DFT results

## Ge2Ga2Te5 in P-3m1, #164
DFT-LDA results
density of states within about 0.2 eV of the Fermi level: 0.367 states/eV per atom

## Mg3Al5 in P2/m
GGA-PBEsol results
remark: doubtful
density of states within about 0.2 eV of the Fermi level: 0.389 states/eV per atom

## PbSi4C3Ge2 in R3m, #160
GFN1-xTB (tight binding) results
density of states within about 0.2 eV of the Fermi level: 0.159 states/eV per atom

## MoPtNiAl3 in Amm2, #38, -2.4% [100] uniaxial strain
DFT-LDA results
density of states within about 0.2 eV of the Fermi level: 0.716 states/eV per atom

## PtAg in P-6m2, #187
r²SCAN results
density of states within about 0.2 eV of the Fermi level: 0.376 states/eV per atom
mean Fermi velocity: 9.109 10⁵ m/s

## WN in P63mc
r²SCAN results
density of states within about 0.2 eV of the Fermi level: 0.653 states/eV per atom
mean Fermi velocity: 4.170 10⁵ m/s

## B2NSb in R3m, #160
DFT-LDA results
density of states within about 0.2 eV of the Fermi level: 0.201 states/eV per atom
mean Fermi velocity: 4.135 10⁵ m/s

## Mg2AuAg in Fm-3m, #225, (111) biaxial strain, ε = +1.5%
r2SCAN+rVV10 results
density of states within about 0.2 eV of the Fermi level: 0.249 states/eV per atom
mean Fermi velocity: 13.41 10⁵ m/s

## AgCuAl2 in P3m1
PBE+D3 results
density of states within about 0.2 eV of the Fermi level: 0.268 states/eV per atom
mean Fermi velocity: 8.641 10⁵ m/s

## HfZr2MoC2N2 in Cm, +0.75% biaxial strain in the (001) plane
revTPSS results
density of states within about 0.2 eV of the Fermi level: 0.496 states/eV per atom

## WVS2Se2 in P3m1
PBE+D3(BJ) results
density of states within about 0.2 eV of the Fermi level: 0.294 states/eV per atom
spin polarisation near the Fermi level: -36.76 %
largest spin moment on one atom: 0.733 μB

## tetragonal SnP, biaxially strained by -3% in the (001) plane, cell otherwise fixed
WC results
density of states within about 0.2 eV of the Fermi level: 0.225 states/eV per atom
mean Fermi velocity: 14.39 10⁵ m/s
energy relative to the unstrained cell: 31.31 meV/atom
mean in-plane stress, positive in tension: -8.256 GPa

## IrCoAl2 in Fm-3m, #225, +1% [111] uniaxial strain
DFT-LDA results
density of states within about 0.2 eV of the Fermi level: 0.403 states/eV per atom
mean Fermi velocity: 3.635 10⁵ m/s

## A15 V3Si in Pm-3n, #223
GGA-PBEsol results
density of states within about 0.2 eV of the Fermi level: 1.511 states/eV per atom

## YZnSn in Ima2
AM05 results
density of states within about 0.2 eV of the Fermi level: 0.574 states/eV per atom

## ZrTi3N4 in Cmmm
GGA-PBEsol results
density of states within about 0.2 eV of the Fermi level: 0.440 states/eV per atom